At the ωB97M-V/SMD//B3LYP-D4 level, the first transition state of In-O bond breaking in the aqueous etching of In₂O₃ by HF (modeled with the In(OH)₂(H₂O)-OIn(OH)₂(H₂O) cluster) (3 further explicit waters, etchant at 1 mol/L, a path on which the metal first binds the new group; at this point: In-F forms) shows a forming-bond In–F Wiberg index of 0.16.